crystal, symmetry, theory, remark, result
rhombohedral Br₆MgRb₄, No. 167, r²SCAN+rVV10, -, "first-order pressure coefficient of the electronic gap 144 meV/GPa; calculated band gap volume deformation potential -2.45 eV; calculated direct band gap deformation potential ∂Eg,dir/∂ln V -2.19 eV; bulk modulus 17.0 GPa"
orthorhombic AgAl₂AuCa, No. 44, r²SCAN, -, unscreened Drude plasma frequency ħω_p 6.31 eV; minimum unscreened ħω_p over polarizations 5.47 eV; lowest plasmon excitation energy 11.39 eV; localised surface plasmon Q factor (−ε1/ε2) for 633 nm light 0.92; solar absorptance αs (opaque) 30 %; light transmittance τv of a 10 nm layer 34 %
orthorhombic Al₈Ba₃Mg₃, No. 71, r²SCAN, "metallic, and in good metals electrons carry most of the heat", bulk-to-shear modulus ratio 1.25; longitudinal acoustic velocity 5.26 km s⁻¹; transverse acoustic velocity 3.27 km s⁻¹; Debye velocity 3.60 km s⁻¹; TD 365 K; theoretical minimum κL 0.76 W/(m K)
Sr2Pb2GdCu3O8, P4/mmm, r²SCAN, -, conduction-band effective mass 0.93 m₀
InSbSe, Pm, r²SCAN, -, "bandgap (r2SCAN, SOC not included) 1.08 eV"
orthorhombic BiP₄Sc₆, No. 63, r²SCAN, -, heat of formation -1.44 eV/atom
triclinic C₃H₁₀CuO₈, No. 2, r²SCAN+rVV10, -, stiffness coefficient c44 16.3 GPa; stiffness coefficient c55 11.8 GPa; stiffness coefficient c66 12.5 GPa; stiffness coefficient c14 -3.8 GPa; stiffness coefficient c15 8.4 GPa; stiffness coefficient c16 -11.8 GPa
orthorhombic CeMoN₃, No. 62, HSE06, -, calculated electronic band gap 0.00 eV
monoclinic BrF₆Pu, No. 12, r²SCAN+rVV10, -, modulus of the Pu atomic spin moment with SO coupling 2.46 μB
Ni5Pt6Ga, Cmmm, r²SCAN, -, average volume per atom 13.3 Å^3/atom
tetragonal Cu₃GaPd₄, No. 139, r²SCAN, -, Pd-4d N(EF) per eV per Pd atom 0.16; Cu-3d N(EF) per eV per Cu atom 0.13; Ga-4s N(EF) per eV per Ga atom 0.043; Ga-4p N(EF) per eV per Ga atom 0.37
Sr3Ni2O6, R-3c, r²SCAN+U, -, average QTAIM atomic volume of Sr 15.6 Å³; average QTAIM atomic volume of Ni 8.6 Å³; average QTAIM atomic volume of O 12.7 Å³